Within optB88-vdW, a 2D sheet of WReSe₄ (space group Cm) (1 layer) is found to have a vacuum work function of 4.46 eV.